Computed values

TaC (space group P3m1), neutral C vacancy (site 1 of 5), 30-atom cell, C-rich by LAK (remark: doubtful: it includes the strain energy of another functional's geometry) => formation energy 1.65 eV
Hf3TiO8 (space group I-42m), neutral vacant oxygen site (VO) (3-fold site), 24-atom host supercell, chemical potentials taken from the elemental phases by MACE-MPA-0 (machine-learned potential) => formation energy 5.21 eV
Ni3S4 (trinickel tetrasulfide) (space group I41/amd), neutral nickel on the sulfur site (NiS), supercell of 28 atoms, under sulfur-rich conditions by r²SCAN (remark: doubtful: it includes the strain energy of another functional's geometry) => formation energy 3.33 eV
W2SSe3 (space group P3m1), neutral selenium on the tungsten site (SeW) (next to 6 Se), 24-atom host supercell, chemical potentials taken from the elemental phases by LDA (remark: doubtful: it includes the strain energy of another functional's geometry) => formation energy 4.98 eV
NbV3O8 (space group Cmmm), neutral vacant oxygen site (Va_O) (site 2 of 3), 24-atom host supercell, chemical potentials taken from the elemental phases by GGA-PBEsol => formation energy 4.50 eV
CsICl2 (space group R-3m), neutral Cl-on-I antisite, 32-atom cell, from the pure elements by LDA => formation energy 0.53 eV
PdSe2 (palladium diselenide) (space group Pbca), neutral selenium on the palladium site (SePd), supercell of 24 atoms, under selenium-rich conditions by r2SCAN+rVV10 => formation energy 1.50 eV
Ag3IBr2 (space group P-3m1), neutral silver self-interstitial (Ag_i), 24-atom host supercell, chemical potentials taken from the elemental phases by GGA-PBEsol (remark: doubtful: it includes the strain energy of another functional's geometry) => formation energy 1.00 eV
RuIrCo (space group P3m1), neutral Ir vacancy, 27-atom cell, from the pure elements by r²SCAN (remark: doubtful: it includes the strain energy of another functional's geometry) => formation energy 1.83 eV
6H-zinc sulfide, neutral vacant sulfur site (VS) (site 1 of 3), supercell of 36 atoms, under zinc-rich conditions by PW91 (remark: doubtful: it includes the strain energy of another functional's geometry) => formation energy 2.12 eV
BAs (boron arsenide) (space group I-4m2), neutral oxygen at an interstitial site (O_i), 32-atom supercell at -0.8% equibiaxial strain parallel to (001), B-rich growth conditions by PW91 (remark: doubtful: it includes the strain energy of another functional's geometry) => formation energy 0.14 eV
Ba2ZrTiO6 (space group Fm-3m), neutral vacant barium site (VBa), 40-atom host supercell, chemical potentials taken from the elemental phases by GGA-PBE (remark: doubtful: it includes the strain energy of another functional's geometry) => formation energy 8.24 eV
hexagonal sodium bismuthide (space group P63/mmc), neutral bismuth self-interstitial (Bi_i), supercell of 24 atoms, under bismuth-rich conditions by GGA-PBEsol (remark: doubtful: the cell, or its vacuum, may be too small for this result) => formation energy 0.73 eV
Al4PAs3 (space group Pmm2), neutral P vacancy, 32-atom cell, from the pure elements by r²SCAN => formation energy 4.77 eV
NbZrCN (space group P4/mmm), neutral carbon self-interstitial (C_i), 32-atom host supercell, chemical potentials taken from the elemental phases by TPSS (remark: doubtful: it includes the strain energy of another functional's geometry) => formation energy 4.29 eV
Cd2Zn2S3Se (space group P3m1), neutral vacant selenium site (VSe) (next to 4 Cd), 48-atom host supercell, chemical potentials taken from the elemental phases by GGA-PBEsol => formation energy 1.81 eV